crystal, symmetry, case, method, result
ZrGaAl2, I4/mmm, at 20 GPa, rVV10, lowest optical phonon at the zone centre (negative if imaginary) 98.90 cm⁻¹
RhAl3, P63/mmc, on the lattice of CoAl3, HSE06, density of states within about 0.2 eV of the Fermi level 0.138 states/eV per atom